At the HSE level, O on Se's site in alpha-GeSe [Pnma] shows an only stable charge of 0.00 e.
According to rev-vdW-DF2, an ordered monolayer of the thiol C6H6S (R-SH → RS* + ½ H2, R = phenyl) on clean Cu(110) single-crystal surface (remark: this kind of calculation missed its lab check; without the metal adatoms that real thiolates bind; at one density or more, a ring has leant over, and binds through its carbons) has a packing density with the lowest energy per molecule (out of 3.19, 3.72 and 4.46) of 3.19 molecules/nm².
According to RPBE//r²SCAN+rVV10, the reaction O-H* + Ti(NMe2)4 → O-Ti(NMe2)3* + HNMe2 (first ligand exchange) on OH-capped 4H-SiC(0001), one OH per top-layer Si atom (0.98 nm² cell) (remark: r2SCAN+rVV10 missed its lab check on barriers; on the hexagonally stacked one of this polytype's two terraces) has an activation barrier (from the adsorbed state) of 0.56 eV, a transition-state energy (relative to the separated reactants) of 1.23 eV and a reverse barrier (from the adsorbed products) of -0.59 eV.
At the level of a mean-field microkinetic model on RPBE//rev-vdW-DF2 (worse than guessing on published processes), thermal ALD growth of Mo on the Mo(110) surface by alternating pulses of CpMo(η3-allyl)(CO)2 and HCOOH (doses: 10 Pa for 2 s then 100 Pa for 10 s, with 5 s purges) (remark: this model missed its lab check; the precursor already loosens a ligand as it lands; the model has no sink for the precursor's carbon, so any that stays limits growth; saturation is unsure, as dense layers rebuild the surface; no growth of Mo, with solid C favoured; that may be false, as this functional puts deposition too far uphill) shows a net Mo growth per cycle (300 °C) of 0.0070 atoms/nm².
At the PBEsol on HSE06 geometries level, a sulfur-for-oxygen substitution next to the copper interstitial in monoclinic hafnium(IV) oxide (charge +2, spin 1/2, on the O site with 3 Hf at a mean 2.08 Å, about C1 symmetry, nucleus: Hf with 7 O at 2.04 to 2.20 Å, 3.0 Å from the atom with the most spin) shows a net spin on the atom (in its Voronoi cell) of 0.000 electrons.
At the CCSD(T)//ωB97X-D3(BJ) level, the gas-phase dissociative electron attachment e⁻ + AcOtBu → tBu + OAc⁻ (parent molecule: tert-butyl acetate) (remark: not checked against measurements) shows a thermochemical threshold energy at 0 K of 0.59 eV.
At the harmonic transition-state theory on rev-vdW-DF2 level, the reaction Ir(C2H4)2(acac)* → Ir(CH3C(O)CC(CH3)O)(C2H4)2* + H* on Ir(111) precovered with 2.5 acac per nm² (1.61 nm² cell, acac: acetylacetonate) (remark: this method missed its lab check on clean surfaces' barriers; the barrier may be far too high, as the path may not begin at the reactant's lowest pose; may be too fast, as any rise to the separated fragments isn't counted) shows a log10 of the forward rate constant in s⁻¹ (200 °C) of -2.2, a log10 of the forward rate constant in s⁻¹ (300 °C) of -0.3 and a log10 of the forward rate constant in s⁻¹ (400 °C) of 1.1.
According to BEEF-vdW on rev-vdW-DF2 geometries, an ordered monolayer of the aminosilane C10H17NSi (O-H* + R-SiMe2(NMe2) → O-SiMe2R* + HNMe2, R = phenyl) on hydroxylated α-Al2O3(1-102) with 4.1 terminal and 4.1 bridging OH per nm² (2.74 molecules per nm², 2 per cell) (remark: this kind of calculation missed its lab check; such changes were mostly too negative) has a change in work function on coating (the step in the vacuum level, with no band bending) of 0.12 eV.
According to r²SCAN+rVV10, an unsupported 8-cation-layer ZrO2 (201) slab cleaved from the antipolar Pbca phase (indexed on a 10.1 × 5.3 × 5.1 Å cell, with 6 H2O taken up on each face per 75 Å² cell) (remark: not checked against measurements) has a spacing between cation layers 1 and 2 (counted from the surface, mean of both faces) of 1.660 Å, a spacing between cation layers 2 and 3 (counted from the surface, mean of both faces) of 1.845 Å, a spacing between cation layers 3 and 4 (counted from the surface, mean of both faces) of 1.779 Å and a spacing between cation layers 4 and 5 (counted from the surface, mean of both faces) of 1.803 Å.
At the GGA-PBEsol level, S grain boundary diffusion along the Σ9 (114)[1-10] symmetric tilt boundary in fcc Rh (remark: the same calculation in r2SCAN missed its lab check) shows an energy of the substitutional S above the most stable state of S there of 0.00 eV, an energy of the pair of substitutional S and a vacancy on Rh sites above the most stable state of S there of 0.87 eV and an energy of the S interstitial or interstitialcy above the most stable state of S there of 0.13 eV.
At the ωB97M-V/SMD//B3LYP-D4 level, the third transition state in the aqueous cleavage of the Ge-O bond of GeF3-OSi(OH)3 (a cluster model of a silicate of Ge) by F⁻ (3 further explicit waters, etchant at 1 mol/L, associative path; at this point: 2 H transfers) shows a Ge-O Wiberg bond order (bond to the leaving group) of 0.45, an intrinsic atomic orbital charge on the central Ge of 1.83 e and an intrinsic atomic orbital charge on the leaving O of -0.93 e.
At the DD-r²SCAN + one-dimensional multiphonon theory with HSE06 coupling level, a beryllium-for-gallium substitution in β-gallium sesquioxide [C2/m, #12] (on the Ga site with 4 O neighbours at a mean 1.84 Å, net spin 2 μB at charge +1 and 1 μB at charge 0) (remark: the same atoms are lower as another defect; the carrier changes its orbital on the way; the host also self-traps holes; from an extrapolated curve; such values missed their lab check badly, and real capture can be far faster) shows a direct multiphonon capture cross-section at 300 K (hole capture at charge 0) of 2e-15 cm².
At the HSE06 on r²SCAN geometries level, an O atom (bonded to 2 Ga and 1 Zn; 3.65 Å from the defect) at an O vacancy holding two H (charge 0; as two H on metals; the missing O was bonded to 1 In, 1 Ga and 1 Zn; nearest metals Zn at 2.1 Å, Ga at 2.2 Å, In at 2.6 Å, Ga at 2.8 Å and Zn at 3.1 Å) in In-Ga-Zn oxide (amorphous, 1:4:1 metal atomic ratio) (remark: such values missed their lab check; a learned potential made the glass) shows a quadrupole coupling C_Q of ¹⁷O of 6.47 MHz.
At the r²SCAN with half a core hole level, an O atom (neighbours Ga at 1.86 Å (which has 5 O), Ga at 1.87 Å (5 O), Ga at 2.06 Å (5 O), Zn at 2.43 Å (5 O)) in amorphous oxide of Ga and Zn in the atomic ratio 5:1 (defect-free, quenched sample 5, 1 eV broadening, energy scale calibrated to ZnO's measured peak) (remark: not checked against measurements; a learned potential made the glass) shows a peak cross-section of the O K-edge absorption (1st of 3 peaks) of 0.97 Mb, a peak cross-section of the O K-edge absorption (2nd of 3 peaks) of 0.91 Mb and a peak cross-section of the O K-edge absorption (3rd of 3 peaks) of 0.78 Mb.
According to r²SCAN+rVV10, the etch step (*NH)2(*O)SiF + HF(g) + NH3(g) → (*NH)2SiF2 + *OH + NH3(g) (HF breaking the Si-O back bond, with NH3 as the proton's relay) on amorphous Si2N2O surface bearing 1.7 NH2 groups, 3.4 OH groups and 3.4 NH groups per square nanometer (at the Si that starts bonded to F at 1.59, O at 1.64, N at 1.69 and N at 1.71 Å, whose 1.64 Å bond breaks, 1.18 nm² cell) (remark: its edge-sharing tetrahedra may be unusually reactive; one patch of a glass that a learned potential made; one site of one small amorphous model; the surface is metastable, as it has a lower form) has a highest occupied level of the slab (after the step, with any gaseous product gone, relative to vacuum) of -5.82 eV, a lowest unoccupied level of the slab (after the step, with any gaseous product gone, relative to vacuum) of -1.39 eV and a change in the cell's outward dipole (after the step, with any gaseous product gone, from the surface before the step) of -0.18 e Å.
According to LDA, perovskite SrZrO3 with 1 Ca substituting for Zr and 1 O vacancy per 8 formula units (lowest arrangement found, stress-free, space group P1, pseudocubic axes a ≤ b ≤ c) (remark: not checked against measurements) has a lattice constant a of 4.061 Å, a lattice constant b of 4.075 Å, a lattice constant c of 4.080 Å, a volume per formula unit of 67.51 Å³, a mean bond angle at the anions that join octahedra of 153.2 degrees and a largest deviation of a cell angle from 90° of 0.7 degrees.
According to HSE06 on r²SCAN geometries, amorphous Zr2Al2O7 with one added Rh atom (charge +3, Fermi level at mid-gap, mean over cells' lowest sites) (remark: not checked against measurements; a learned potential made the glass) has a solution energy (against a free Rh atom) of -2.03 eV.
At the HSE level, N on As's site next to a vacancy of Ga in zinc-blende GaAs [F-43m] (in its lowest form at each charge) (remark: the spin is unsure) shows a lowest principal value of the elastic dipole (positive if it expands the crystal) (charge -1, Fermi level at the valence band top) of -18.9 eV, a middle principal value of the elastic dipole (positive if it expands the crystal) (charge -1, Fermi level at the valence band top) of -18.9 eV and a highest principal value of the elastic dipole (positive if it expands the crystal) (charge -1, Fermi level at the valence band top) of -3.3 eV.
At the HSE level, migration of the Ga_Ca–V_Ca pair in fluorite calcium difluoride (path: the lowest for long-range travel, charge -1) (remark: a rival form or path lies close; not checked against measurements) shows a lowest principal value of the saddle's elastic dipole less the ground state's orientation average (positive if it expands the crystal) of -4.9 eV, a middle principal value of the saddle's elastic dipole less the ground state's orientation average (positive if it expands the crystal) of 4.7 eV and a highest principal value of the saddle's elastic dipole less the ground state's orientation average (positive if it expands the crystal) of 14.1 eV.
According to r²SCAN+rVV10, a Si atom (bonded to O and 3 C) of intact adsorbed SiMe3(OMe) on bare Ge(100), with buckled dimers (p(2×2)) (coverage 0.78 per nm²) has a bond length Si-O of 1.72 Å, a shortest bond length Si-C of 1.85 Å, a longest bond length Si-C of 1.86 Å and a height above the adsorbate-free surface's top heavy atom of 2.8 Å.
At the HSE level, Nb on Ga's site in zinc-blende GaP [F-43m] (net spin 1 μB at charge +1 and 2 μB at charge 0) (remark: from an extrapolated curve; such barriers missed their lab check, and real ones can be far lower) shows a classical capture barrier from the configuration-coordinate curves (hole capture at charge 0) of 0.35 eV.
According to harmonic transition-state theory on RPBE//rev-vdW-DF2, the step HCHO* → CH2* + O* on DMBD-precovered Ru(0001) (1.3 DMBD/nm²) (1.59 nm² cell, dmbd: 2,3-dimethylbutadiene) (remark: any barrier to entering the layer is left out) has a log10 of the reaction probability per collision from the gas (300 °C, if the layer doesn't block it) of -6.7.
At the ωB97M-V//ωB97X-D3(BJ) level, the gas-phase ligand-exchange reaction SnH2(CH3)2 + AlH3 → SnH3(CH3) + AlH2(CH3) (remark: not checked against measurements) shows an activation enthalpy at 298 K (from separated reactants, singlet path) of 34.4 kJ/mol.
At the HSE06-D3(BJ) on r²SCAN+rVV10 geometries level, one F atom on free-standing graphene with a divacancy whose 4 rim atoms are replaced by N (remark: barely checked against measurements) shows a binding energy (at its deepest site, against the free atom, positive if bound) of 1.43 eV, an energy relative to ½ F2 (at its deepest site) of -0.68 eV and an energy relative to an adatom on the pristine sheet (at its deepest site) of -0.19 eV.
At the r²SCAN+rVV10 level, the etch step (*O)Si(CH3)3 + HF(g) + H2O(g) → *OH + H2O(g) + SiF(CH3)3(g) (HF breaking the last Si-O back bond, with H2O as the proton's relay) on α-cristobalite SiO2(101) at a single-silanol coverage of 4.9 groups/nm² (1.63 nm² cell) shows a lower bound on the transition state's imaginary frequency of 455 cm-1.
At the PBE0-D3(BJ) on r²SCAN+rVV10 geometries level, one N2 molecule in MgAl2O4 with an amorphous structure (remark: not checked against measurements; a learned potential made the glass; in some cells a lower path may be missing, or what the saddle joins is unconfirmed, or the top is approximate, as no saddle converged, or the gas is partly an ion, which semilocal DFT favours) shows a barrier to permeation (highest point of the easiest path through the glass, relative to the free gas, median over 5 cells) of 3.92 eV.
According to rev-vdW-DF2, the reaction 7 Al(CH3CH(CH2)CH3)3(g) + 2 Ni(CH2CHCH2)Cp(g) → Ni2Al3(s) + 2 Al(CH3CH(CH2)CH3)2(CH2CHCH2)(g) + 2 AlCp(g) + 17 CH3C(CH2)CH3(g) + 17/2 H2(g) (remark: this method missed its lab check, putting depositions too far uphill) has an electronic reaction energy of 9.02 eV, a reaction free energy with each gas at 1 bar (200 °C) of -7.78 eV, a reaction free energy with each gas at 1 bar (300 °C) of -10.77 eV and a reaction free energy with each gas at 1 bar (400 °C) of -13.76 eV.
According to r²SCAN, ZrO2:Ga (Pca2₁, 6.25% cation-site substitution, 1.56% of O sites vacant for charge balance) ((001) film at 0% biaxial strain, one quasi-random Zr30Ga2O63 cell, uniform polarization reversal with the polar and spacer layers swapping roles) (remark: the same calculation in r2SCAN+rVV10 missed its lab check; real films switch at far lower fields) has an intrinsic coercive field from the path's steepest slope (forward) of 4.1 MV/cm and an intrinsic coercive field from the path's steepest slope (backward) of 2.7 MV/cm.
At the r²SCAN level, a complex of hydrogen with silicon-site nitrogen close to where HfO2 meets (001)-oriented Si (8.2 Å into the Si from interface 2, the lower (001) face of Si against HfO2) (remark: one site in one model; one charge is only metastable; the same calculation in HSE06 missed its lab check) shows a transition level above valence band of Si (+2/+1) of -0.44 eV.
According to r²SCAN with half a core hole, an O atom (neighbours Ga at 1.86 Å (which has 4 O), Ga at 1.86 Å (4 O), Ga at 2.04 Å (5 O)) in amorphous oxide of Ga and Zn in the atomic ratio 2:1 (defect-free, quenched sample 7, 1 eV broadening, energy scale calibrated to ZnO's measured peak) (remark: such values missed their lab check; a learned potential made the glass) has an onset of the O K-edge absorption (where the cross-section reaches 0.25 Mb) of 532.65 eV, a centroid of the O K-edge absorption (over 528 to 548 eV) of 539.12 eV, a peak energy of the O K-edge absorption (1st of 2 peaks) of 536.1 eV and a peak energy of the O K-edge absorption (2nd of 2 peaks) of 538.3 eV.
At the RPBE//rev-vdW-DF2 level, the reaction Al(CH3)3* → Al(CH3)2* + CH3* on Al/Sc-terminated Al3Sc(111) precovered with 2.5 (MeCp) per nm² (2.03 nm² cell) (remark: the surface itself rearranges; the layer rearranges into a higher form than its reference, and a lower one may exist; may include a further rebuilding of the surface; the reactant is unbound in this method, so this means little) shows an activation barrier from the adsorbed reactant of 1.36 eV.
According to r²SCAN, interstitial Mn at the perfect screw dislocation in Si [Fd-3m] (Burgers vector 1/2⟨110⟩, line along ⟨110⟩, core structure: glide set, reconstructed with a double period, one defect per 15.4 Å of line) (remark: this method missed its lab check; the clean core has a lower form, which was corrected for) has a binding energy to the dislocation (positive if they attract, charge +1) of 0.77 eV and a binding energy to the dislocation (positive if they attract, charge 0) of 0.74 eV.